DFT results

With r2SCAN, we obtain for Y3Cu4Ge4 (space group Immm) a compression modulus of 106 GPa.